According to rev-vdW-DF2, SiCl4 adsorbed on Ni-terminated δ-Ni2Si(100) (axes b < a < c) precovered with 22.9 Ni per nm² (A = 1.05 nm²) has a minimum adsorbate–surface Cl–Ni distance of 2.31 Å and a longest chlorine-silicon bond length in the adsorbate of 2.08 Å.